With transition-state theory on ωB97M-V//r²SCAN+rVV10, we obtain for the reaction Hf(NEtMe)4 → HfC12H32N4(H)* (in which the surface's O-H bond parts, with what it took from the surface in brackets; Hf(NEtMe)4 = tetrakis(ethylmethylamido)hafnium) at a full inhibitor layer of bis(dimethylamino)dimethylsilane (bound by SiMe2(NMe2)2 + H* → SiC4H12N* + C2H7N; 1.7 per nm²) on a-HfO2 (6.7 OH/nm²) (1.19 nm² cell, gas at 10 Pa) (remark: not checked against measurements; a product has no bond to the surface, and might desorb; one patch of a glass that a learned potential made; the product can fall back, so it assumes a further step that takes 1 s; with estimated vibrations) a log10 of the net turnover frequency in s⁻¹ at 150 °C, neglecting competing reactions of -8.9, a log10 of the net turnover frequency in s⁻¹ at 250 °C, neglecting competing reactions of -11.1 and a log10 of the net turnover frequency in s⁻¹ at 350 °C, neglecting competing reactions of -12.6.
Calculations on a N_i center in 4H-carborundum (4H polytype, neutral, 1 unpaired electron, 1e20 defects/cm³, 300 K, relaxation-time approximation) with r²SCAN + T-matrix and Boltzmann transport (remark: this method missed its lab check; leaves out scattering by the defect's spin or reorientation) yield an upper cutoff frequency for 50% of the cumulative phonon thermal conductivity of 3.3 THz and a phonon mean free path (MFP) at which cumulative κ reaches 50% of the total of 1100 nm.
With r2SCAN, we obtain for an O atom (bonded to 2 Ga and 1 Zn; 2.46 Å from the defect) at an O vacancy holding one H (charge -1; as H on metal; the missing O was bonded to 2 In and 1 Ga; nearest metals In at 1.4 Å, In at 2.1 Å, Ga at 2.7 Å, Ga at 3.2 Å and Zn at 3.2 Å) in amorphous InGaZnO4 of low density (5.53 g/cm³) (remark: not checked against measurements; a learned potential made the glass; it may ionize in a larger cell; metals trap two of the electrons, and in HSE06 such forms are almost never as stable as charge +1; without the cell's charged background, about 0.2 eV higher per unit of positive charge; with the core hole its sign may differ) an initial-state chemical shift of the O 1s binding energy from its mean in the defect-free film of -0.53 eV and an O 1s binding energy shift in the initial-state approximation, relative to the same atom without the defect of -0.04 eV.
With rev-vdW-DF2, we obtain for an ordered monolayer of the alcohol C12H26O (R-OH → RO* + ½ H2, R = dodecyl) on clean ruthenium (0001) surface (5.29 molecules per nm², 1 per cell) (remark: not checked against measurements) a ΔE_rxn per molecule (vs uncoated surface + gas, negative if favourable) of -1.65 eV, an areal reaction energy ΔE/A (uncoated surface and gas as reference, ΔE < 0 favorable) of -8.7 eV/nm² and a bare-substrate work function of 5.35 eV.
Calculations on monoclinic (P21/c) HfO2 with Al on 6.25% of the cation sites and compensating vacancies on 1.56% of the O sites (clamped to the polar phase's (111) plane at 0% biaxial strain, in its own lowest orientation, one quasi-random Hf30Al2O63 cell) with r²SCAN+rVV10 (remark: not checked against measurements; the monoclinic phase is strongly distorted) yield an energy difference from the polar Pca2_1 film, E − E_film(Pca2_1) of 19.3 meV per formula unit.
Calculations on SrHfO3 perovskite (2 Ga_Hf + 1 O vacancy per 8 f.u.) (lowest arrangement found, stress-free, space group Amm2, pseudocubic axes a ≤ b ≤ c, single domain at 0 K and fixed strain) with PBEsol (remark: not checked against measurements; the cell is polar, so this may be a frozen ferroelectric's response; its symmetry isn't settled) yield an ε_r along b between E = −1 and +1 MV/cm of 30.7, a polarization change ΔP along b under a field of 1 MV/cm applied in the stiffer sense of 2.62 μC cm⁻², a stored energy density ∫E dP from 0 to 1 MV/cm along b, on the stiffer side of the P–E curve of 1.28 J/cm³, a change in polarization on applying 1 MV/cm along the softer of the ±b directions of 2.64 μC cm⁻² and a W_st (1 MV/cm, E ∥ b, softer sense) of 1.30 J/cm³.
Calculations on interstitial H in a stack of amorphous Ta2O5 between TiN(001) electrodes with 5.2 extra O per nm² (2.4 Å from the electrode's outer plane at interface 1, 8.6×10¹³ per cm²) with PBEsol (remark: one site in one model) yield a ΔN_Bader of the electrode due to the defect (positive for electrons gained) of 0.29 and a Bader effective charge of the H atom (negative = electrons gained) of 0.60 e.
Calculations on the Lu–Au pair (neutral atoms, isolated) (lowest electronic state found, relative to the separate atoms) with scalar-relativistic PBE0 (remark: not checked against measurements) yield an interatomic potential at 1 Å of 290.2 eV, an interatomic potential at 1.1 Å of 178.9 eV, an interatomic potential at 1.2 Å of 112.1 eV, an interatomic potential at 1.3 Å of 70.96 eV, an interatomic potential at 1.4 Å of 44.92 eV and an interatomic potential at 1.5 Å of 28.23 eV.
Calculations on GeCl4 adsorbed on amorphous Si2N2O with surface coverages of 1.7 nm⁻² for NH2, 3.4 nm⁻² for OH and 3.4 nm⁻² for NH (1.18 nm² cell) with r²SCAN+rVV10 (remark: includes a surface proton's move; one patch of a glass that a learned potential made; the slab has a lower form) yield an adsorption-induced change in cell dipole moment, positive with the positive end outward of -0.71 e Å, a ZPE correction to E_ads of 0.09 eV and an entropy change upon adsorption within the harmonic approximation, T = 250 °C, p = 1 bar of -184 J/(mol K).
Calculations on rs-Al0.67Sc0.33N doped with 8.33 cation% Be and 8.33 anion% O (stress-free, one quasi-random Al28Sc16Be4N44O4 cell) with r²SCAN+rVV10 yield a volume per cation site of 18.67 Å^3.
Calculations on the reaction SiH2OH* → SiHOH* + H* on W(110) with RPBE//rev-vdW-DF2 yield an E_a from the adsorbed reactant of 0.02 eV.
Calculations on fluorine substituting for oxygen in amorphous indium gallium oxide with In:Ga = 1:5 (at an O site originally bonded to Ga at 1.85 Å, Ga at 1.85 Å, Ga at 1.89 Å, Fermi level at the conduction band minimum, against ½F2 and ½O2) with HSE06 (relaxed in HSE06) (remark: a learned potential made the glass; not checked against measurements; one site in one model) yield an E_form, charge state +1 of 0.16 eV.
With transition-state theory on optB88-vdW//r²SCAN+rVV10, we obtain for the reaction MoOF4 → MoOF3* + F* at a full inhibitor layer of acetic acid (bound by AcOH + OH* → C2H3O2* + H2O; 3.4 per nm²), less one molecule per cell, on a-SiO2 (4.1 OH/nm²) (1.45 nm² cell, gas at 10 Pa) (remark: not checked against measurements; one patch of a glass that a learned potential made; the product can fall back, so it assumes a further step that takes 1 s; the slab has a lower form; with estimated vibrations) a log10 of the net turnover frequency in s⁻¹ at 250 °C, neglecting competing reactions of -14.5, a log10 of the net turnover frequency in s⁻¹ at 400 °C, neglecting competing reactions of -14.4 and a log10 of the net turnover frequency in s⁻¹ at 550 °C, neglecting competing reactions of -14.3.
Calculations on the gas-phase ion-pair formation e⁻ + SiH3(Me-amd) → SiH3⁺ + Me-amd⁻ + e⁻ (Me-amd: N,N'-dimethylacetamidinato) with PBE0-D3(BJ)//ωB97X-D3(BJ) (remark: not checked against measurements) yield a reaction threshold energy from thermochemistry at 0 K of 10.37 eV.
With RPBE on r²SCAN geometries, we obtain for V_Mo at the maximum of the generalized stacking fault energy curve for 1/2[11-1] slip on (112) in molybdenum (Mo) (Im-3m) (remark: not checked against measurements; may be too low, as whole planes slid) a ΔE_seg (site adjacent to the fault plane, nearest position, negative = segregation favored) of -1.554 eV.
With r²SCAN+rVV10, we obtain for Cu6 cluster adsorbed on clean TaC(100) (lowest heaped or upright form) a minimum intra-cluster Cu-Cu bond length of 2.35 Å, a shortest bond length to surface C of 1.92 Å, a total Bader charge of the cluster of -0.30 e, a cluster-projected net spin moment, Hirshfeld scheme of 0.0 μ_B and a cluster–support adhesion energy, E_adh (gas-phase cluster fixed in the adsorbed geometry as reference, positive for binding) of 8.66 eV.